DFT results

reaction Cu(P(CH3)3)(acac)* → Cu(P(CH3)3)* + acac* on Al-terminated θ-CuAl2(001) precovered with 10.9 Al per nm², 1.83 nm² cell, acac: acetylacetonate by rev-vdW-DF2 (remark: this method missed its lab check on clean surfaces' barriers; the surface itself rearranges; an adsorbed state may be short-lived; it may split as it lands; the saddle has no imaginary mode on a rigid slab; an earlier saddle may be higher) => activation barrier from the adsorbed reactant 0.01 eV
fluorinated (-111) facet of m-HfO<sub>2</sub> carrying 18.3 F per square nanometre, reaction Hf* + 4 F* + 3 CF3COOH(g) → Hf vacancy + HfF(CF3COO)3(g) + 3 HF(g) at a top Hf atom (originally bonded to 6 F; already out on the surface, 6.3 Å from its lattice site), restructured surface, 1.31 nm² supercell by RPBE//r2SCAN+rVV10 (remark: r2SCAN+rVV10 missed its lab check on which materials etch; the surface has many rebuilt forms, and lower ones may exist; the surface is metastable, as it has a lower form) => overall reaction energy per atom removed 2.14 eV
amorphous Al<sub>2</sub>O<sub>3</sub> (bare surface), one impact of a neutral 50 eV Ar atom, incident along the normal, aimed at a point 0.1 Å from the highest Al atom, on a line that passes 0.10 Å from Al 0.5 Å below the top and 1.69 Å from O at the top, slab at 0 K, at the moment of the greatest force on the projectile by r2SCAN+rVV10 on r2SCAN geometries (remark: not checked against measurements; one trajectory, not a mean; a learned potential made the glass) => potential energy (relative to the slab at rest and the projectile far away) 24.26 eV
amorphous InZnO_x (In/Zn = 1/2), Zn atom (bonded to 4 O; 3.54 Å from the defect) at an O vacancy holding two H (charge +2; as one H on metal and a hydroxyl; the missing O was bonded to 1 In and 3 Zn; nearest metals Zn at 1.7 Å, In at 1.9 Å, Zn at 2.2 Å, Zn at 2.7 Å and In at 3.3 Å) by r²SCAN (remark: such values missed their lab check; a learned potential made the glass) => quadrupole coupling C_Q of ⁶⁷Zn -17.8 MHz, field-gradient asymmetry η 0.07
amorphous In-Ga-Zn oxide (In:Ga:Zn = 3:1:1), O atom (bonded to 3 In; 3.64 Å from the defect) at an O vacancy (charge +2; the missing O was bonded to 2 In and 2 Zn; nearest metals Zn at 2.2 Å, In at 2.5 Å, Zn at 2.6 Å, In at 2.7 Å and Zn at 3.6 Å) by HSE06 on r2SCAN geometries (remark: such values missed their lab check; a learned potential made the glass) => quadrupole coupling C_Q of ¹⁷O 6.43 MHz
pristine Al(111), ordered monolayer of the phosphonic acid C10H6F17O3P (R-PO(OH)2 → RPO3* + H2, R = 1H,1H,2H,2H-perfluorodecyl), 3.63 molecules/nm², 1 per cell by rev-vdW-DF2 => number of gauche bonds in the tails 0 per cell, mean number of bonds to the surface 3 per molecule, mean bond length from the molecule's O to the surface's Al 1.86 Å
amorphous GaZnO_x (Ga/Zn = 1/5), Ga atom (neighbours O at 1.84, 1.85 and 1.86 Å; H at 1.62 Å; nearest metal Zn at 3.01 Å; 1.62 Å from the defect) at an O vacancy holding one H (charge +1; as H on metal; the missing O was bonded to 2 Ga and 1 Zn; nearest metals Ga at 1.7 Å, Zn at 2.0 Å, Ga at 2.9 Å, Zn at 3.1 Å and Ga at 3.4 Å) by r²SCAN (remark: such values missed their lab check; a learned potential made the glass) => quadrupole coupling C_Q of ⁷¹Ga 7.8 MHz, field-gradient asymmetry η 0.76
Si vacancy near the interface of nitrided SiO<sub>2</sub> on the polar faces of 4H-SiC, 0.6 Å into the 4H-SiC from interface 1, the Si face, (0001), of 4H-SiC against nitrided SiO2, at a site bonded to 3 C + 1 N by HISS (remark: one site in one model; the defect moves or rebonds away from this site; a broken-symmetry spin state; the same calculation in HSE06 missed its lab check) => effective correlation energy U (charge 0) -0.45 eV, effective correlation energy U (charge -1) 0.60 eV
SiH<sub>3</sub>N(CH<sub>3</sub>)<sub>2</sub>(ads) → N(CH<sub>3</sub>)<sub>2</sub>(ads) + SiH<sub>3</sub>(ads) on the Si-terminated (111) surface of NiSi<sub>2</sub> at a CH<sub>2</sub>CHCH<sub>2</sub> precoverage of 5.2 nm⁻², in-plane cell area 1.15 nm² by harmonic transition-state theory on RPBE//rev-vdW-DF2 (remark: the surface itself rearranges; the layer has a lower arrangement that the search missed; the barrier may be too high, as the path starts above the reactants' lowest state; the search may have missed a lower arrangement of the layer; the path may rise further; only an estimate, as no saddle converged; may be too fast, as any rise to the separated fragments isn't counted; the reactant is unbound in this method, so this means little) => log10 of the forward rate constant in s⁻¹ (200 °C) -27.8, log10 of the forward rate constant in s⁻¹ (300 °C) -21.2, log10 of the forward rate constant in s⁻¹ (400 °C) -16.5
pristine Cu(110), ordered monolayer of the thiol C12H26S (R-SH → RS* + ½ H2, R = dodecyl), 4.46 molecules/nm², 2 per cell by BEEF-vdW on rev-vdW-DF2 geometries (remark: not checked against measurements; without the metal adatoms that real thiolates bind; a thicker slab binds a little more weakly) => reaction energy per molecule (from the uncoated surface and the gas, negative if favourable) -1.72 eV
gas-phase dissociative electron attachment e⁻ + WO2(OtBu)2 → WO(OtBu)2⁻ + O by r2SCAN-D4//ωB97X-D3(BJ) (remark: not checked against measurements) => thermochemical threshold energy at 0 K 6.88 eV
clean adatom-covered Ge(111)-(2×2) surface, reaction SiH3Cl(g) → SiH2Cl* + H* (dissociative adsorption; SiH2Cl goes to the Ge rest atom and H to the Ge adatom) at an adatom and the nearest rest atom (bare Ge and bare Ge), A = 1.66 nm² per surface cell by RPBE//r2SCAN+rVV10 (remark: not checked against measurements) => adsorption energy before reaction (negative if bound) 0.19 eV, reaction energy (from the separated reactants to the product) 0.67 eV, reaction energy (from the separated reactants to the product, at the best site found) -0.31 eV
diamond cubic Si in Fd-3m, antimony–selenium complex (Sb<sub>Si</sub>–Se<sub>Si</sub>), charge 0, spin 1/2, about C3v symmetry, nucleus: Si with 4 Si at 2.34 to 2.36 Å, 5.79 Å from the atom with the most spin, mean of 3 alike by PBEsol on HSE06 geometries (remark: probably depends on the cell's size) => net spin on the atom (in its Voronoi cell) 0.006 electrons
gas-phase dissociative electron attachment e⁻ + Co(EtCp)F → CoF + EtCp⁻ by PBE0-D3(BJ)//ωB97X-D3(BJ) (remark: not checked against measurements; a ground state's spin is unsure) => thermochemical threshold energy at 0 K 1.90 eV
monoclinic HfO<sub>2</sub>, yttrium–hydrogen complex (Y<sub>Hf</sub>–H<sub>i</sub>), lowest-energy configuration for each charge state by r²SCAN (remark: the pair may not be bound; not checked against measurements) => relaxation volume (charge -2, Fermi level at the valence band top) 11.7 Å³, relaxation volume (charge -2, Fermi level at the conduction band bottom) 9.9 Å³, slope of the formation energy with tensile biaxial strain in the (001) plane (charge -2, Fermi level at the valence band top) -194 meV/%, slope of the formation energy with tensile strain under uniaxial stress along [100] (charge -2, Fermi level at the valence band top) -138 meV/%
Te interface diffusion at the Rh(111) ∥ α-Al<sub>2</sub>O<sub>3</sub>(0001) CSL interface (Al-terminated), surface cell ratio 3:1, misorientation 30°, ε1 = -2.2% and ε2 = -2.2% in Al<sub>2</sub>O<sub>3</sub> by RPBE (remark: the same calculation in r2SCAN missed its lab check; an idealized interface; the cell's two interfaces act on each other across the thin layer) => segregation energy from its most stable site in bulk Rh (negative if bound) -0.88 eV